Computed values

Calculations on the gas-phase dissociation Mg(OEt)2⁺ → Mg(OEt) + OEt⁺ (rearranged) with ωB97M-V//ωB97X-D3(BJ) (remark: not checked against measurements) yield a fragmentation energy at 0 K of 1.34 eV.

Calculations on the gas-phase reaction RhCl(PF3)2 + NH3 → Rh(NH2)(PF3)2 + HCl with PBE0-D3(BJ) (remark: not checked against measurements) yield an enthalpy of reaction at 298 K of 85.6 kJ/mol and a reaction entropy change at 298 K, 1 bar of -14 J/(mol K).

Calculations on AlCl3 adsorbed on Si0.5Ge0.5(100), with OH on each dimer's Si and H on its Ge, on alternate sides of the row (coverage 0.82 per nm², intact) with rev-vdW-DF2//r2SCAN+rVV10 (remark: not checked against measurements; one random arrangement of the alloy) yield an adsorption energy with respect to 1/2 Al2Cl6(g) of -1.08 eV.

With HSE06 ΔSCF on r2SCAN+rVV10 geometries, we obtain for a Cl atom (bonded to Al of the surface) of reacted NbCl5 (split into Cl4Nb (on Al and O) and Cl (on Al)) on bare α-Al2O3(0001) (coverage 0.73 per nm²) (remark: not checked against measurements; other products may be lower) a Cl 2p3/2 BE shift (ref. average of the inequivalent Nb-bonded Cl atoms in NbCl5 gas) of -2.94 eV.

With r2SCAN+rVV10//rev-vdW-DF2, we obtain for Ti(NH3)Br4* → TiBr4* + NH3* on N/Ti-terminated TiN(100) (remark: this method puts whole depositions too far uphill) a reaction energy relative to isolated adsorbed species, without coadsorbate interactions of 0.15 eV.

Calculations on an O atom (bonded to 2 In and 2 Ga; 3.74 Å from the defect) at an O vacancy (charge 0; the missing O was bonded to 2 In, 1 Ga and 1 Zn; nearest metals In at 1.9 Å, Zn at 2.0 Å, Ga at 2.0 Å, In at 2.1 Å and Zn at 3.3 Å) in InGaZnO4 (amorphous) with HSE06 on r2SCAN geometries (remark: such values missed their lab check; a learned potential made the glass) yield a C_Q (e²qQ/h) of ¹⁷O of 2.80 MHz.

Calculations on the aqueous-phase conversion of [NbF5(OH)]⁻ to [NbF6]⁻ by HF with release of H2O with DLPNO-CCSD(T)/CBS//B3LYP-D4 plus ωB97M-V/SMD solvation with no outer waters (remark: not checked against measurements, and ωB97M-V/SMD's mean absolute error on binding constants is 8.1 log units) yield a logarithm of the equilibrium constant (log_10 K) at 25 °C of 6.6.

Calculations on an O atom (bonded to 3 Ga; 3.80 Å from the defect) at an O vacancy (charge 0; the missing O was bonded to 3 Ga; nearest metals Ga at 1.2 Å, Ga at 1.9 Å, Ga at 2.5 Å, Ga at 3.3 Å and Ga at 3.4 Å) in Ga2O3 (amorphous) with r2SCAN (remark: not checked against measurements; a learned potential made the glass; includes a lasting rearrangement of the glass; with the core hole its sign may differ) yield an O 1s binding energy shift in the initial-state approximation, relative to the O mean in the pristine film of 0.32 eV and an O 1s BE shift (initial state only, same atom, defective minus pristine) of 0.14 eV.